DFT results

Crystal  Case  Functional  Remark  Result
amorphous In-Ga-Zn oxide (In:Ga:Zn = 1:3:6)  O atom (bonded to 1 Ga and 3 Zn; 3.02 Å from the defect) at interstitial H (charge +1; as a hydroxyl; nearest metals Ga at 2.4 Å, Ga at 2.5 Å, Zn at 2.6 Å, Zn at 2.7 Å and Ga at 2.9 Å)  LAK on r2SCAN geometries  such values missed their lab check; a learned potential made the glass  ¹⁷O quadrupole coupling constant (C_Q) -3.27 MHz
SiGe (F-43m) at 6.25% O occupancy of the Ge site (1.5×10²¹ O atoms per cm³)  ordered alloy, periodic array of neutral dopants, at the undoped r2SCAN lattice, site symmetry mm2  r2SCAN  not checked against measurements; the host is distorted throughout the cell  mean radius R_1 of the first coordination shell of O 2.389 Å; shortest bond length around O 1.684 Å; maximum nearest-neighbour distance of O 3.094 Å; displacement of the O atom from its ideal lattice site 1.18 Å; mean radius R_1 of the replaced atom's first coordination shell in the dopant-free host 2.402 Å; mean lattice strain Δa/a on cell relaxation -0.803 %
Hf-doped α-Ga2O3 (R-3c) with 3.12% of the Ga sites substituted (1.3×10²¹ cm⁻³)  non-SOC calculation, ordered array of neutral impurities, host at its undoped r2SCAN lattice constants  r2SCAN  the same calculation in HSE06 missed its lab check  E_F − E_V 4.866 eV; m*_opt (electrons) 0.449 m₀; Drude plasma frequency 2.00 eV
amorphous In-Ga-Zn-O (In:Ga:Zn = 4:1:1)  O atom (bonded to 3 In and 1 Ga; 2.66 Å from the defect) at an O vacancy with one H 2.9 Å away (charge -1; as H on metal; the missing O was bonded to 3 In and 1 Zn; the metals nearest to the vacant site are In at 1.9 Å, In at 2.1 Å, Zn at 2.2 Å, In at 2.2 Å and In at 3.6 Å)  r2SCAN  such values missed their lab check; a learned potential made the glass; it may ionize in a larger cell; metals trap two of the electrons, and in HSE06 such forms are almost never as stable as charge +1  ¹⁷O quadrupole coupling constant (C_Q) 3.18 MHz; asymmetry parameter η of the electric field gradient tensor 0.01